Computed values

Crystal	Space group	Method	Result
P1 Rh4 Si1	R-3m	r²SCAN	mean Bader basin volume V_Bader of Rh 16.1 Å3; mean Bader basin volume V_Bader of Si 9.0 Å3; mean Bader basin volume V_Bader of P 11.5 Å3
actinium protactinium sulfide AcPaS4	P4/mmm	r²SCAN+rVV10 shifted to the HSE06 gap	refractive index perpendicular to the c axis at 589 nm 3.50; c-axis refractive index at 589 nm 3.17
C4H6N4O7	P-1	r²SCAN+rVV10	mean Bader charge on carbon atoms 0.56 e; mean Bader charge on hydrogen atoms 0.22 e; mean Bader charge on oxygen atoms -0.54 e; mean Bader charge on nitrogen atoms 0.06 e
Li4MnSiO6	C2	HSE	largest sphere-integrated Mn moment magnitude 2.63 μ_B